Formula & Symmetry & Theory & Remark & Energy of mixing ΔE_mix (reference states: CdGaAsS and CdAlAsS, both in space group R3m) [meV per atom] \\
\hline
Cd4AlGa3As4S4 & R3m & B1WC & doubtful: it includes the strain energy of another functional's geometry & 0.653 \\